formula; system; method; remark; change in Si 2p binding energy on introducing the defect (initial-state model, 2-atom average at 1.4 Å from the defect centre) [eV]; defect-induced initial-state ΔEB(O 1s) for one atom at a distance of 2.3 Å from the defect center [eV]; defect-induced initial-state ΔEB(O 1s) for one atom at a distance of 2.4 Å from the defect center [eV]; defect-induced initial-state ΔEB(O 1s) for one atom at a distance of 2.5 Å from the defect center [eV]; change in O 1s binding energy on introducing the defect (initial-state model, single atom, lower in value of 2 kinds of site 2.6 Å from the defect centre) [eV]; initial-state O 1s BE shift due to the defect for the atom with the higher of 2 distinct values 2.6 Å from its center [eV]
(001)Si/SiO2 structure; "O vacancy (charge 0; 3.1 Å into the amorphous SiO2 from the interface; nearest its centre are Si at 1.4 Å, Si at 1.4 Å and O at 2.3 Å) in a stack"; PBEsol on HSE06 geometries; "atoms' shifts narrowly missed their lab check; one small model of the interface"; -0.15; 0.09; 0.09; 0.05; -0.07; -0.01